Computed values

Q: What does r²SCAN give for Ir3Fe2Y2B4 in Fmmm, orthorhombic?
A: The mean Bader atomic volume of yttrium is 14.6 Å³, the mean Bader atomic volume of iron is 12.2 Å³, the mean Bader atomic volume of iridium is 19.9 Å³ and the mean Bader atomic volume of boron is 8.7 Å³.

Task: estimate the r²SCAN result for SrPd2InSn in P4/nmm.
Answer: mean Bader atomic volume of strontium 19.8 Å³, mean Bader atomic volume of palladium 24.8 Å³, mean Bader atomic volume of indium 23.3 Å³ and mean Bader atomic volume of tin 24.0 Å³

Task: estimate the r²SCAN result for PtRhTa2 in I4/mmm, tetragonal.
Answer: mean Bader atomic volume of tantalum 13.6 Å³, mean Bader atomic volume of rhodium 16.8 Å³ and mean Bader atomic volume of platinum 19.4 Å³

Q: What does r²SCAN give for Ag2Po in P21/c?
A: The mean Bader atomic volume of silver is 20.3 Å³ and the mean Bader atomic volume of polonium is 32.4 Å³.